Computed values

Crystal & Case & Method & Binding energy of the two layers [J/m²] \\
\hline
SnS2 & sheet, two layers, turned 180°, S over S & PBE+D3(BJ) & 0.185 \\